Computed values

Formula & Space group & Functional & Remark & Result \\
\hline
ZrTaZn$_4$ intermetallic & No. 216 & MACE-MPA-0 (machine-learned potential) & - & E$_f$ -0.17 eV atom⁻¹ \\
RhAlBr6 & C2 & r2SCAN+D3(BJ) & - & E$_f$ -1.13 eV atom⁻¹ \\
CrMn$_2$Ga intermetallic & No. 225 & BLYP & doubtful & net magnetic moment μ 0.94 Bohr magnetons per atom \\
Mo$_2$W$_7$ intermetallic & No. 164 & DFT-HSE06 & - & computed band gap 0.00 eV \\